Simulation summary

[r2SCAN with HSE06's shift] a-Te-Ge-Si-Sb (29 at.% Ge, 24 at.% Si and 16 at.% Sb, balance Te) (remark: a learned potential made the glass; this method failed a lab check: Tauc gap, between like materials): calculated E_Tauc = 0.457 eV
[r2SCAN with HSE06's shift] amorphous Ta59Al18Zr18Si5 oxide (remark: a learned potential made the glass): calculated E_Tauc = 4.83 eV, real part of the refractive index at 633 nm = 2.029